According to r2SCAN-L, a Pt-for-Sb substitution (site 3 of 3) in trigonal SbTe [#164] (1 out of 18) (remark: doubtful: it includes the strain energy of another functional's geometry) has a substitutional energy of 0.59 eV.

At the HSE06 level, a Fe-for-Pt substitution in orthorhombic NbPtSi [#62] (1 out of 8) (remark: doubtful: it includes the strain energy of another functional's geometry) shows a substitutional energy of 1.78 eV.

At the optB88-vdW level, a S-for-Te substitution in tetragonal GaSiTe4 [#82] (1 out of 20) (remark: doubtful: it includes the strain energy of another functional's geometry) shows a substitutional energy of -0.83 eV.

According to mBEEF, a Pd-for-Sn substitution in stannite-type Cu2HgSnSe4 (1 out of 5) (remark: doubtful: it includes the strain energy of another functional's geometry) has a substitutional energy of 1.21 eV.

According to r²SCAN, a Te-for-S substitution in cubic BeCd3S4 [#215] (1 out of 16) has a substitutional energy of 1.05 eV.

According to PET-OMAD-S (machine-learned potential), a Cd-for-Al substitution in tetragonal Sr2AlO3H [#107] (1 out of 9) has a substitutional energy of 5.91 eV.

According to r²SCAN, a Mn-for-Cu substitution in alpha-CuInSe2 (1 out of 8) has a substitutional energy of -0.09 eV.

At the r2SCAN+SOC level, Pd substituting for Sn in IrSn2 [Fm-3m] (1 in 16) shows a substitutional energy of 0.62 eV.

According to MACE-MPA-0 (machine-learned potential), a Sn-for-Pb substitution in triclinic K2PbSeTe [#2] (1 out of 6) has a substitutional energy of -0.01 eV.

At the r²SCAN level, a F-for-O substitution (site 1 of 2) in tetragonal Ir2CuO6 [#136] (1 out of 24) shows a substitutional energy of -0.85 eV.

According to PBEsol, a Mg-for-Ti substitution in trigonal TiSi2 [#153] (1 out of 9) has a substitutional energy of 2.75 eV.

At the r2SCAN+rVV10 level, a Re-for-Sc substitution in orthorhombic YScO3 [#62] (1 out of 8) (remark: doubtful: it includes the strain energy of another functional's geometry) shows a substitutional energy of 7.71 eV.

At the r²SCAN level, a Ga-for-B substitution in tetragonal Sc2Rh5B2Si [#127] (1 out of 8) shows a substitutional energy of 0.96 eV.

According to PBEsol, a Mn-for-Cu substitution in 3R beta-CuCNS (1 out of 8) has a substitutional energy of 1.03 eV.

At the PBEsol level, an In-for-Cd substitution in tetragonal SnCdSe2 [#123] (1 out of 8) shows a substitutional energy of -0.05 eV.

According to HSE06, a Re-for-Sr substitution (9-fold site) in n = 2 Ruddlesden–Popper Sr3Ti2O7 (1 out of 12) has a substitutional energy of 8.08 eV.

At the PBEsol level, a Cu-for-Pd substitution (site 2 of 3) in orthorhombic La2Pd4AuSb3 [#21] (1 out of 12) shows a substitutional energy of 0.77 eV.

According to PBEsol+D3(BJ), a Sb-for-Te substitution (next to 1 Cd and 3 Zn) in rhombohedral MgCd2ZnTe4 [#160] (1 out of 16) (remark: doubtful: it includes the strain energy of another functional's geometry) has a substitutional energy of 1.60 eV.

According to AM05, Rh substituting for Ni in Ni2GeO4 [Fd-3m] (1 in 8) (remark: doubtful: it includes the strain energy of another functional's geometry) has a substitutional energy of 1.57 eV.

According to PET-OMat-S (machine-learned potential), a Ni-for-Ir substitution (8-fold site) in tetragonal Hf4Ir3Cu [#139] (1 out of 12) has a substitutional energy of 1.31 eV.

According to HSE06, a Ge-for-Ga substitution in tetragonal Hf2Cu2Ga [#127] (1 out of 6) (remark: doubtful: it includes the strain energy of another functional's geometry) has a substitutional energy of -0.21 eV.

According to PET-OMat-S (machine-learned potential), a Cl-for-Se substitution (site 1 of 7) in trigonal Pt4Se7Te [#156] (1 out of 21) (remark: doubtful: it includes the strain energy of another functional's geometry) has a substitutional energy of 0.19 eV.

At the r²SCAN level, a K-for-Sr substitution in rhombohedral BaSrZnAl [#160] (1 out of 7) shows a substitutional energy of 0.82 eV.

According to PBEsol, a Ta-for-Zr substitution (site 1 of 2) in monoclinic HfZr4C5 [#12] (1 out of 12) has a substitutional energy of 0.15 eV.